First-principles data

r²SCAN+rVV10 on rescaled r²SCAN geometries predicts that the N–vacancy complex in Zr in P63/mmc (N coordinated by 5 Zr, vacancy formation energy included, N referenced to gas-phase N2) (remark: not checked against measurements; a site further from the vacancy may bind it more) has a solution energy E_sol excluding zero-point energy of -1.35 eV and a dissolution energy with r2SCAN zero-point correction of -1.34 eV. RPBE on rescaled r²SCAN geometries predicts that the V_Sc–Cl complex in ScAl3 in Pm-3m (Cl neighboring 12 Al, incl. Sc vacancy formation, μ_Cl from Cl2(g), μ_Sc from pure Sc) (remark: not checked against measurements) has a solution energy E_sol excluding zero-point energy of 3.01 eV and a dissolution energy with r2SCAN zero-point correction of 3.02 eV. r²SCAN+rVV10 on r²SCAN geometries predicts that an extra Cu atom in amorphous SiO2 (charge +1, Fermi level at mid-gap, mean over cells' lowest sites) (remark: not checked against measurements; a learned potential made the glass) has a solution energy referenced to bulk Cu of 1.97 eV and a solution energy relative to a free copper atom of -2.16 eV. r2SCAN gives an interstitial Zn atom in amorphous hydrogenated silicon nitride, a-SiN:H, containing 20 at.% H (q = 0, average of the lowest-energy sites of the cells) (remark: not checked against measurements; the glass is a bond-switching model; the guest binds to a flaw of the glass in some cells) a solution energy referenced to bulk Zn of 0.84 eV and a solution energy relative to a free zinc atom of -0.64 eV. RPBE on rescaled r²SCAN geometries gives C trapped at a vacancy of Al in TiAl3 in I4/mmm (the lowest of the inequivalent Al sites, C next to 2 Ti and 3 Al, including the vacancy's formation, C taken from CH4 with release of H2, removed Al referred to the pure element) (remark: not checked against measurements) a solution energy E_sol excluding zero-point energy of 3.67 eV and a dissolution energy with r2SCAN zero-point correction of 3.13 eV. PBE0-D3(BJ) on r²SCAN+rVV10 geometries gives one triplet O2 molecule in densified amorphous SiO2 (at one cell's lowest site, centred 2.57 Å from the nearest atom of the undisturbed glass, closest contact O to O 2.79 Å) (remark: not checked against measurements; the glass is a bond-switching model; the search can miss sites where the gas takes an electron or reacts) a gas insertion energy E_ins (w.r.t. the free gas, negative for binding) of 0.03 eV. HSE06 on r²SCAN geometries predicts that interstitial Ni in a-SiCN:H with 39 at.% H (net charge +3, Fermi energy at midgap, cell average over ground-state sites) (remark: not checked against measurements; the glass is a bond-switching model; charge or spin leaves the guest in some cells; an electronic state is unsure; the glass settled further in some cells; this method may prefer other sites) has a solution energy relative to a free nickel atom of 2.97 eV. r²SCAN+rVV10 on rescaled r²SCAN geometries gives Cl trapped at a vacancy of Ti in TiN in Fm-3m (Cl next to 6 N and 4 Ti, including the vacancy's formation, Cl taken from HCl with release of H2, removed Ti referred to the pure element) (remark: not checked against measurements) a solution energy E_sol excluding zero-point energy of 9.77 eV and a dissolution energy with r2SCAN zero-point correction of 9.78 eV. RPBE on rescaled r²SCAN geometries gives Cl trapped at a vacancy of Ru in RuSi in Pm-3m (Cl next to 6 Si and 2 Ru, including the vacancy's formation, Cl taken from Cl2 gas, removed Ru referred to the pure element) (remark: not checked against measurements) a solution energy E_sol excluding zero-point energy of 6.10 eV and a dissolution energy with r2SCAN zero-point correction of 6.13 eV. r²SCAN+rVV10 on rescaled r²SCAN geometries gives the V_C–H complex in Ti2CN in I41/amd (H with 6 NN Ti, one host atom moved: N_N → N_C, incl. E_f of the vacancy, H relative to H2(g), removed C relative to pure C) (remark: not checked against measurements) a solution energy E_sol excluding zero-point energy of 0.75 eV and a dissolution energy with r2SCAN zero-point correction of 0.77 eV. DD-PBE0 on r²SCAN geometries predicts that a single interstitial Cu atom in a-Na2Si2O5 (q = 0, average of the lowest-energy sites of the cells) (remark: not checked against measurements; a learned potential made the glass; charge or spin leaves the guest in some cells; an electronic state is unsure; this method may prefer other sites) has a solution energy relative to a free copper atom of -0.31 eV. r²SCAN+rVV10 on rescaled r²SCAN geometries predicts that the point defect H_i in TaN in P-6m2 (lowest-energy site, H coordinated by 3 Ta and 6 N, relative to gas-phase H2) (remark: not checked against measurements) has a solution energy E_sol excluding zero-point energy of 0.89 eV and a dissolution energy with r2SCAN zero-point correction of 1.06 eV. r2SCAN gives the point defect Pt_C in TaC in Fm-3m (remark: not checked against measurements) a solution energy of Pt relative to bulk Pt and diamond of 4.12 eV. r2SCAN gives the V_Co–C complex in CoSi in P213 (C coordination: 2 Co + 4 Si, vacancy E_f included, reference states: C (diamond) and pure Co) (remark: not checked against measurements) a solution energy E_sol excluding zero-point energy of 4.97 eV. r²SCAN+rVV10 gives one H2 molecule in amorphous hydrogenated silicon carbide (a-SiC:H) containing 42 at.% hydrogen (Si40C44H60 model) (lowest-energy interstitial site of one cell, centre 2.74 Å from the nearest pristine host atom, shortest nonbonded contact H···H 2.60 Å) (remark: not checked against measurements; the glass is a bond-switching model) a gas insertion energy E_ins (w.r.t. the free gas, negative for binding) of -0.14 eV and a ZPE term in the dissolution energy of 0.04 eV. r²SCAN+rVV10 gives one CO2 molecule in OSG network (SiCOH) of composition Si32C16O48H32 whose bridging units are 25% CH2 (min.-energy site, 1 cell, d(center–nearest atom) = 2.7 Å in pristine glass, min. contact d(O···H) = 2.53 Å) (remark: not checked against measurements; the glass is a bond-switching model) a gas insertion energy E_ins (w.r.t. the free gas, negative for binding) of -0.44 eV and a ZPE term in the dissolution energy of 0.02 eV. HSE06 on r²SCAN geometries predicts that an added tin atom in amorphous SiOₓ at x = 1.5 (net charge +2, Fermi energy at midgap, cell average over ground-state sites) (remark: not checked against measurements; the glass is a bond-switching model) has a solution energy relative to a free tin atom of 1.22 eV. r²SCAN+rVV10 gives one Kr atom in amorphous phase of ZrO2 (min.-energy site, 1 cell, d(center–nearest atom) = 2.08 Å in pristine glass, min. contact d(Kr···O) = 2.70 Å) (remark: not checked against measurements; a learned potential made the glass) a gas insertion energy E_ins (w.r.t. the free gas, negative for binding) of 1.94 eV and a ZPE term in the dissolution energy of 0.03 eV. RPBE on rescaled r²SCAN geometries predicts that the O–vacancy complex in Cu in Fm-3m (oxygen uptake from H2O with H2 evolution, at a site bordered by 4 Cu, counting the cost of creating the vacancy) (remark: not checked against measurements) has a solution energy E_sol excluding zero-point energy of 2.99 eV and a dissolution energy with r2SCAN zero-point correction of 2.75 eV. RPBE on r²SCAN geometries predicts that the point defect Na_Al in Al2Cu in I4/mcm (remark: not checked against measurements) has a defect formation energy of dissolved Na, chemical potentials fixed by bulk Na and bulk Al of 1.09 eV. DD-PBE0 on r²SCAN geometries predicts that an extra Mo atom in amorphous TiO2 (charge +4, Fermi level at mid-gap, mean over cells' lowest sites) (remark: not checked against measurements; a learned potential made the glass; charge or spin leaves the guest in some cells; an electronic state is unsure) has a solution energy relative to a free molybdenum atom of -9.38 eV. rev-vdW-DF2 on r²SCAN+rVV10 geometries gives one Ne atom in amorphous phase of Si2N2O (min.-energy site, 1 cell, d(center–nearest atom) = 2.74 Å in pristine glass, min. contact d(Ne···O) = 2.76 Å) (remark: not checked against measurements; a learned potential made the glass) a gas insertion energy E_ins (w.r.t. the free gas, negative for binding) of -0.05 eV. RPBE on r²SCAN geometries gives the point defect Li_Ta in TaTiN2 in I41/amd (ordered alloy) (remark: not checked against measurements) a defect formation energy of dissolved Li, chemical potentials fixed by bulk Li and bulk Ta of -1.29 eV. r2SCAN predicts that an extra Rh atom in fluorosilicate glass (SiOF) with 7% F (charge -1, Fermi level at mid-gap, mean over cells' lowest sites) (remark: not checked against measurements; the glass is a bond-switching model) has a solution energy referenced to bulk Rh of 5.62 eV and a solution energy relative to a free rhodium atom of 0.22 eV. PBEsol on r²SCAN geometries gives the point defect Mo_i in TaSi2 in P6222 (remark: not checked against measurements) a solution energy of Mo relative to bulk Mo of 5.10 eV. r2SCAN gives the V_C–H complex in AlTi2C in P63/mmc (H neighboring 6 Ti, incl. C vacancy formation, μ_H from H2(g), μ_C from pure C) (remark: not checked against measurements) a solution energy E_sol excluding zero-point energy of 2.65 eV and a heat of solution with zero-point correction of 2.67 eV. HSE06 on r²SCAN geometries gives a single interstitial Cu atom in a-ZrSiO4 (net charge +2, Fermi energy at midgap, cell average over ground-state sites) (remark: not checked against measurements; a learned potential made the glass) a solution energy relative to a free copper atom of -2.69 eV. r²SCAN+rVV10 on rescaled r²SCAN geometries gives the V_Ni–N complex in AlNi in Pm-3m (N adjacent to 1 Ni and 4 Al, including the cost of creating the Ni vacancy, relative to gas-phase N2 and pure nickel) (remark: not checked against measurements) a solution energy E_sol excluding zero-point energy of 1.49 eV and a dissolution energy with r2SCAN zero-point correction of 1.51 eV. PBEsol on r²SCAN geometries predicts that a single interstitial Al atom in a-Pd80Si20 (starting positions at the largest voids, after relaxation, mean over sites) (remark: not checked against measurements; a learned potential made the glass) has a solution energy referenced to bulk Al of -1.45 eV. PBEsol on r²SCAN geometries predicts that a single interstitial Sn atom in a-Ta36Si14N50 (starting positions at the largest voids, after relaxation, mean over sites) (remark: not checked against measurements; a learned potential made the glass; the glass settled further at some sites) has a solution energy referenced to bulk Sn of 1.33 eV. PBEsol on r²SCAN geometries predicts that an interstitial Sn atom in amorphous hydrogenated silicon nitride, a-SiN:H, containing 20 at.% H (q = 0, average of the lowest-energy sites of the cells) (remark: not checked against measurements; the glass is a bond-switching model; the guest binds to a flaw of the glass in some cells) has a solution energy referenced to bulk Sn of 1.54 eV and a solution energy relative to a free tin atom of -2.03 eV. r²SCAN+rVV10 on rescaled r²SCAN geometries predicts that the S–vacancy complex in W in Im-3m (S coordinated by 9 W, vacancy formation energy included, S referenced to gas-phase S2) (remark: not checked against measurements) has a solution energy E_sol excluding zero-point energy of 1.88 eV and a dissolution energy with r2SCAN zero-point correction of 1.89 eV.